Crystal  Case  Functional  Remark  Reactive adsorption energy from the gas (negative if exothermic) [eV]
BF3 on amorphous SiO2 with 4.1 OH/nm²  coverage 0.69 per nm², reacted: split into BF2 (on O) and F (on Si), 1 B-F bond opened  RPBE-D3//r²SCAN+rVV10  the same calculation in r2SCAN+rVV10 missed its lab check; one small patch, and a learned potential made the glass; the surface is metastable, as it has a lower form; other products may be lower  -1.18
HCHO on mono-Cl-terminated Si(100)-(2×1), both dimer atoms carrying one Cl each  coverage 0.85 per nm², reacted: its O on 1 Si, its C on 1 Si, inserted into a surface bond, and in the surface 1 Si-Si bond opened  RPBE-D3//r²SCAN+rVV10  not checked against measurements; other products may be lower  -0.63